First-principles data

Crystal; System; Method; Remark; Integrated s spin density within the atom's PAW sphere [electrons]; l = 1 projected spin population in the atom's PAW augmentation sphere [electrons]
a-InGaZnO4 at a low density of 4.75 g/cm³; "O atom (neighbours Zn at 1.94 Å (which has 4 O), Ga at 1.95 Å (4 O), In at 2.13 Å (5 O), In at 2.44 Å (5 O); 2.93 Å from the defect) at an O vacancy (charge +1; the missing O was bonded to 1 In and 3 Zn; nearest metals In at 2.1 Å, Zn at 2.1 Å, Zn at 2.4 Å, Zn at 3.0 Å and Zn at 3.1 Å)"; HSE06 on r2SCAN geometries; "a learned potential made the glass; it may ionize in a larger cell; this form is never the stable one in HSE06"; 0.009; 0.027